First-principles data

Formula & Space group & Functional & Volume [Å³ per atom] \\
\hline
Li₂HgGeSe₄ & P4̄2m & r²SCAN & 24.9 \\